First-principles data

formula & space group & functional & minimum first-shell distance around Al [Å] & first-shell Al bond distance (max.) [Å] \\
\hline
Ti₅Al₂ & C2/m, monoclinic & DFT (r2SCAN) & 2.809 & 2.973 \\